First-principles data

Within rev-vdW-DF2 with HSE06 band edges, a Pd dopant on an Al site in InAl$_{7}$N$_{8}$ (space group Cm, #8) (ordered alloy, Wyckoff position 2a, coordinated by 4 N at an average distance of 1.91 Å, chemical potentials referenced to the elemental phases) (remark: not checked against measurements) is found to have a formation energy (E$_{F}$ = E$_{g}$/2) of 7.05 eV and a thermodynamically stable charge state at E$_{F}$ = E$_{VBM}$ + E$_{g}$/2 of 0.00 e.
Within r²SCAN+rVV10, an ordinary Al–O bond near the interface between the Al$_{2}$O$_{3}$ film and the As-terminated GaAs(001) surface (2.7 Å into the amorphous Al2O3 from interface 1, the upper As-terminated (001) face of GaAs against Al2O3, total charge 0, reaction: Al-O + H2 → Al-H + H-O) (remark: one path at one site in one model; the bonds that change differ from those named; not checked against measurements) is found to have an activation energy of the forward reaction of 1.07 eV, a reverse barrier of 0.77 eV and a reaction energy, ΔE of 0.30 eV.
the decomposition of surface-bound CH$_{2}$CCHCHCHCCH to surface-bound CHCCHCHCHCCH and hydrogen adatom on Rh(100) was studied in r²SCAN+rVV10//rev-vdW-DF2 (remark: the same calculation in rev-vdW-DF2 missed its lab check), where its intrinsic activation energy of the surface step, from the adsorbed reactant equals 0.24 eV and its transition-state energy relative to the gas-phase reactant equals -7.10 eV.
Within ωB97M-V/SMD//B3LYP-D4 with no outer waters, [Mo(C$_{6}$H$_{4}$O$_{2}$)(H$_{2}$O)$_{4}$]⁺ dissolved in water (octahedral, quartet, ligand bound by 2 phenolic O; ligand, in any protonation state: catecholate) (remark: a structure keeps a stray imaginary mode) is found to have a highest occupied MO energy of -7.245 eV, an E(LUMO) (may correspond to a diffuse state) of 0.451 eV, an implicit solvation energy of -423.6 kJ mol⁻¹ and a dipole moment in the center-of-mass frame of 20.14 D.